First-principles data

## trigonal Ta₄Ba₅O₁₅ [P3̄m1, No. 164], P-on-O substitution (P_{O}) (site 1 of 3), 1 in 15
LDA results
remark: doubtful: it includes the strain energy of another functional's geometry
energy of substitution: 7.5 eV

## monoclinic Hg₅SeTe₄ [Cm, No. 8], Au-on-Hg substitution (Au_{Hg}) (site 5 of 5), 1 in 15
PET-OMat-S+D3(BJ) (machine-learned potential) results
energy of substitution: 0.4 eV

## BaI2O6 [C2/c], La substituting for Ba, 1 in 4
PBEsol+D3 results
remark: doubtful: it includes the strain energy of another functional's geometry
energy of substitution: -0.7 eV

## SnSi5C6 [C222], N substituting for C (next to 4 Si), 1 in 12
r2SCAN results
energy of substitution: -0.1 eV

## rhombohedral Ba₄N₂FBr [R3̄m, No. 166], S-on-N substitution (S_{N}), 1 in 8
MACE-MPA-0 (machine-learned potential) results
energy of substitution: -2.2 eV

## 2H-molybdenum ditelluride [P6₃/mmc, No. 194], vanadium-on-Mo substitution, 1 in 8
r2SCAN+rVV10 results
energy of substitution: 0.0 eV

## monoclinic Sn₃ZrS₆Te₂ [Cm, No. 8], Cl-on-S substitution (Cl_{S}) (site 2 of 4), 1 in 12
PBEsol results
energy of substitution: -0.7 eV

## cubic AuTi₃C [Pm3̄m, No. 221], Mg-on-Ti substitution (Mg_{Ti}), 1 in 21
PET-OMat-S (machine-learned potential) results
energy of substitution: 1.4 eV

## trigonal Mo₃NbSe₄Te₄ [P3m1, No. 156], Cr-on-Mo substitution (Cr_{Mo}) (next to 6 Se), 1 in 9
MS0 results
remark: doubtful: it includes the strain energy of another functional's geometry
energy of substitution: 0.8 eV

## rhombohedral Ti₂MgC [R3m, No. 160], P-on-C substitution (P_{C}), 1 in 7
SevenNet-l3i5 (machine-learned potential) results
energy of substitution: 0.0 eV

## orthorhombic GaCo₃Hf₃ [Cmcm, No. 63], Sn-on-Ga substitution (Sn_{Ga}), 1 in 6
r2SCAN+SOC results
remark: doubtful: it includes the strain energy of another functional's geometry
energy of substitution: 0.8 eV

## cubic NiSi₂ (nickel disilicide) [Fm3̄m, No. 225], Re-on-Ni substitution (Re_{Ni}), 1 in 8
rMS-RPBEl results
energy of substitution: 1.3 eV

## tetragonal CoK₅SeO₂ [P4/mmm, No. 123], As-on-Se substitution (As_{Se}), 1 in 4
HSE06 results
remark: doubtful: it includes the strain energy of another functional's geometry
energy of substitution: 3.1 eV

## tetragonal ZnMg₂O₃ [P4₂/mmc, No. 131], Cd-on-Zn substitution (Cd_{Zn}), 1 in 8
OFR2 results
remark: doubtful: it includes the strain energy of another functional's geometry
energy of substitution: 1.0 eV

## rhombohedral Sb₂Se₂Te [R3m, No. 160], Bi-on-Sb substitution (Bi_{Sb}) (next to 6 Se), 1 in 14
MACE-MPA-0+D3(BJ) (machine-learned potential) results
energy of substitution: -0.4 eV

## TlHgAsS3 [Cmce], Ga substituting for Hg, 1 in 4
r2SCAN results
energy of substitution: -0.4 eV

## rhombohedral YC₃O₆H₃ [R3m, No. 160], Br-on-O substitution (Br_{O}) (2-fold site), 1 in 12
PBEsol results
energy of substitution: 5.1 eV

## tetragonal Co₂RhFe [I4̄m2, No. 119], Mn-on-Rh substitution (Mn_{Rh}), 1 in 8
SOGGA results
remark: doubtful: it includes the strain energy of another functional's geometry
energy of substitution: 0.6 eV

## rhombohedral Al₄NP₃ [R3m, No. 160], As-on-P substitution (As_{P}) (site 3 of 3), 1 in 12
LDA results
remark: doubtful: it includes the strain energy of another functional's geometry
energy of substitution: 0.5 eV

## hexagonal NiTi₅Sb₃ [P6₃/mcm, No. 193], Hf-on-Ti substitution (Hf_{Ti}) (8-fold site), 1 in 20
LDA results
remark: doubtful: it includes the strain energy of another functional's geometry
energy of substitution: 0.3 eV

## linzhiite (iron disilicide), Ru-on-Fe substitution (Ru_{Fe}), 1 in 8
LDA results
energy of substitution: 0.5 eV

## orthorhombic SnZn₄La₂Ge₃ [C222, No. 21], Al-on-Ge substitution (Al_{Ge}) (4-fold site), 1 in 9
optPBE-vdW results
remark: doubtful: it includes the strain energy of another functional's geometry
energy of substitution: -0.2 eV

## Sr2Pt5Ag5 [Pmmm], Au substituting for Pt (next to 5 Ag and 3 Pt), 1 in 10
r2SCAN results
energy of substitution: 0.0 eV

## monoclinic Y₈Sb₃Te₄ [C2/m, No. 12], As-on-Sb substitution (As_{Sb}) (site 1 of 2), 1 in 6
PBEsol results
energy of substitution: -0.9 eV

## rhombohedral Al₈C₃N₄ [R3̄m, No. 166], S-on-N substitution (S_{N}) (site 2 of 2), 1 in 12
r2SCAN results
remark: doubtful
energy of substitution: 2.6 eV

## Cu3AsS4 [I-42m], Bi substituting for S, 1 in 16
PBEsol results
energy of substitution: 1.5 eV

## tiemannite (mercuric selenide), Re-on-Hg substitution (Re_{Hg}), 1 in 16
r2SCAN results
remark: doubtful
energy of substitution: 2.5 eV

## tetragonal Si₄CGe₃ [I4̄2m, No. 121], B-on-C substitution (B_{C}), 1 in 8
r2SCAN+D3(BJ) results
remark: doubtful: it includes the strain energy of another functional's geometry
energy of substitution: 0.1 eV

## chalcopyrite CdGeAs2 [I-42d], Ag substituting for Ge, 1 in 8
LAK results
remark: doubtful: it includes the strain energy of another functional's geometry
energy of substitution: 2.2 eV

## orthorhombic AlIn₃AsSb₃ [Pmm2, No. 25], Cd-on-Al substitution (Cd_{Al}), 1 in 4
MS0 results
remark: doubtful: it includes the strain energy of another functional's geometry
energy of substitution: 0.6 eV

## trigonal TiZrHf₂N₄ [P3m1, No. 156], S-on-N substitution (S_{N}) (next to 6 Hf), 1 in 16
MACE-MPA-0 (machine-learned potential) results
energy of substitution: 2.4 eV

## sodalite-type tetracalcium trialuminate, C-on-Al substitution (C_{Al}), 1 in 12
r2SCAN results
energy of substitution: 7.9 eV